1. sodium silver chloride (Na6AgCl8) [#225]: DFT-r2SCAN bare intraband plasma frequency ħω_p 0.66 eV, energy of the lowest plasmon mode 0.53 eV, width Δ(ħω) of the transparency band above the plasmon 0.80 eV, solar absorptance αs (opaque) 92 %, VLT (10 nm film) 88 %, ⟨ε2^inter⟩ (800–2500 nm) 0.40
2. intermetallic Mg3Hf5 [#25]: DFT-r2SCAN bare intraband plasma frequency ħω_p 2.21 eV, minimum unscreened ħω_p over polarizations 1.30 eV, energy of the lowest plasmon mode 15.29 eV, localized surface plasmon resonance quality factor −ε1/ε2 at 633 nm 0.21, solar absorptance αs (opaque) 39 %, VLT (10 nm film) 21 %
3. Pd9Cu2Bi [P4/mmm]: DFT-r2SCAN bare intraband plasma frequency ħω_p 3.21 eV, minimum unscreened ħω_p over polarizations 2.97 eV, localized surface plasmon resonance quality factor −ε1/ε2 at 633 nm 0.53, solar absorptance αs (opaque) 31 %, VLT (10 nm film) 22 %, width of the energy range where the principal components of Re ε differ in sign 0.00 eV
4. barium palladium bismuth arsenide (Ba2Pd4Bi3As) [#115]: r2SCAN+rVV10 bare intraband plasma frequency ħω_p 3.89 eV, minimum unscreened ħω_p over polarizations 1.40 eV, energy of the lowest plasmon mode 10.79 eV, localized surface plasmon resonance quality factor −ε1/ε2 at 633 nm 0.56, solar absorptance αs (opaque) 43 %, VLT (10 nm film) 54 %
5. intermetallic SrZn5 [#62]: DFT-r2SCAN bare intraband plasma frequency ħω_p 3.78 eV, minimum unscreened ħω_p over polarizations 3.65 eV, energy of the lowest plasmon mode 11.42 eV, localized surface plasmon resonance quality factor −ε1/ε2 at 633 nm 0.07, solar absorptance αs (opaque) 37 %, VLT (10 nm film) 17 %
6. LaScPt2Ga [I-4m2]: DFT-r2SCAN bare intraband plasma frequency ħω_p 3.62 eV, minimum unscreened ħω_p over polarizations 2.42 eV, energy of the lowest plasmon mode 13.11 eV, localized surface plasmon resonance quality factor −ε1/ε2 at 633 nm 0.15, solar absorptance αs (opaque) 44 %, VLT (10 nm film) 36 %
7. CePr3Pm2N6 [C2/m]: DFT-r2SCAN bare intraband plasma frequency ħω_p 2.86 eV, minimum unscreened ħω_p over polarizations 2.77 eV, energy of the lowest plasmon mode 12.34 eV, solar absorptance αs (opaque) 69 %, VLT (10 nm film) 56 %, width of the energy range where the principal components of Re ε differ in sign 0.00 eV
8. yttrium indium telluride (Y3InTe) [#11]: r2SCAN+rVV10 bare intraband plasma frequency ħω_p 2.15 eV, minimum unscreened ħω_p over polarizations 1.52 eV, energy of the lowest plasmon mode 13.76 eV, solar absorptance αs (opaque) 52 %, VLT (10 nm film) 38 %, width of the energy range where the principal components of Re ε differ in sign 0.00 eV
9. copper phosphide (Cu11P3) [#38]: DFT-r2SCAN bare intraband plasma frequency ħω_p 3.79 eV, minimum unscreened ħω_p over polarizations 2.32 eV, energy of the lowest plasmon mode 17.34 eV, localized surface plasmon resonance quality factor −ε1/ε2 at 633 nm 0.07, solar absorptance αs (opaque) 40 %, VLT (10 nm film) 21 %
10. intermetallic CrMn2Co [#225]: DFT-r2SCAN bare intraband plasma frequency ħω_p 3.65 eV, energy of the lowest plasmon mode 15.21 eV, solar absorptance αs (opaque) 48 %, VLT (10 nm film) 15 %, ⟨ε2^inter⟩ (800–2500 nm) 13
11. NbW3 [P4/mmm]: DFT-r2SCAN bare intraband plasma frequency ħω_p 7.15 eV, energy of the lowest plasmon mode 15.21 eV, localized surface plasmon resonance quality factor −ε1/ε2 at 633 nm 0.14, solar absorptance αs (opaque) 36 %, VLT (10 nm film) 19 %, width of the energy range where the principal components of Re ε differ in sign 0.00 eV
12. MgSb2 [Immm]: r2SCAN+rVV10 bare intraband plasma frequency ħω_p 5.45 eV, minimum unscreened ħω_p over polarizations 4.93 eV, energy of the lowest plasmon mode 15.22 eV, localized surface plasmon resonance quality factor −ε1/ε2 at 633 nm 0.26, solar absorptance αs (opaque) 33 %, VLT (10 nm film) 16 %
13. lanthanum rhodium platinum germanide (La2RhPt7Ge) [#38]: DFT-r2SCAN bare intraband plasma frequency ħω_p 3.47 eV, minimum unscreened ħω_p over polarizations 2.52 eV, localized surface plasmon resonance quality factor −ε1/ε2 at 633 nm 0.29, solar absorptance αs (opaque) 38 %, VLT (10 nm film) 22 %, width of the energy range where the principal components of Re ε differ in sign 0.00 eV
14. intermetallic BaZnAl [#63]: r2SCAN+rVV10 bare intraband plasma frequency ħω_p 3.80 eV, minimum unscreened ħω_p over polarizations 2.70 eV, energy of the lowest plasmon mode 9.60 eV, localized surface plasmon resonance quality factor −ε1/ε2 at 633 nm 0.25, solar absorptance αs (opaque) 45 %, VLT (10 nm film) 35 %
15. intermetallic La3Rh4Sn4 [#71]: DFT-r2SCAN bare intraband plasma frequency ħω_p 3.50 eV, minimum unscreened ħω_p over polarizations 3.05 eV, energy of the lowest plasmon mode 13.00 eV, solar absorptance αs (opaque) 45 %, VLT (10 nm film) 25 %, width of the energy range where the principal components of Re ε differ in sign 0.00 eV
16. intermetallic Ta2Nb9 [#12]: DFT-r2SCAN bare intraband plasma frequency ħω_p 7.46 eV, minimum unscreened ħω_p over polarizations 7.33 eV, energy of the lowest plasmon mode 13.47 eV, localized surface plasmon resonance quality factor −ε1/ε2 at 633 nm 0.13, solar absorptance αs (opaque) 31 %, VLT (10 nm film) 25 %